Computed values

* In4Al3P6As in R3m, No. 160, neutral In-site vacancy (site 2 of 4), 42-atom cell: r²SCAN+D3(BJ)-ATM (remark: doubtful) net spin moment of the cell 0.250 μB, largest spin moment on one atom 0.078 μB